formula & space group & system & theory & result \\
\hline
In3Se2S2 & R3m, rhombohedral & neutral In self-interstitial, 28-atom simulation cell & HSE12s & density of states within about 0.4 eV of the Fermi level 0.135 states/eV per atom \\
V4N3 & I4/mmm, tetragonal & - & r2SCAN & density of states within about 0.4 eV of the Fermi level 0.607 states/eV per atom \\
Co8Fe4SiGe3 & Pm-3m, cubic & - & PBEsol & density of states within about 0.4 eV of the Fermi level 1.150 states/eV per atom; spin polarisation near the Fermi level -68.63 %; largest spin moment on one atom 2.729 μB; magnetocrystalline anisotropy (positive for an easy axis) 0.000 meV/atom; magnetocrystalline anisotropy per volume (positive for an easy axis) 0.000 MJ/m³; orbital moment of the most magnetic element 0.071 μB \\
Sn2Si9C & P3m1, trigonal & Si-site Ga (site 6 of 9), substituted fraction x = 1/27 & r2SCAN & density of states within about 0.4 eV of the Fermi level 0.069 states/eV per atom \\